Sn6SiO8 (space group F-43m) / DFT (r2SCAN) / net magnetic moment μ 0.0 μB/atom
LiBa4N3 (space group R3m) / rev-vdW-DF2 / net magnetic moment μ 0.0 μB/atom
tetragonal CrB (space group I41/amd) / DFT (PBE) / net magnetic moment μ 0.0 μB/atom
GdCu2Ge2 (space group I4/mmm) / DFT (r2SCAN) / net magnetic moment μ 0.0 μB/atom
FeRuF6 (space group R-3) / DFT (r2SCAN) / net magnetic moment μ 0.0 μB/atom
Ti2VSb (space group P42/mmc) / DFT (r2SCAN) / net magnetic moment μ 0.0 μB/atom
HgSO4 (mercury(II) sulfate) (space group Pmn21) / DFT (r2SCAN) / net magnetic moment μ 0.0 μB/atom
Li2CoRhO4 (space group Imma) / r²SCAN+U / net magnetic moment μ 0.0 μB/atom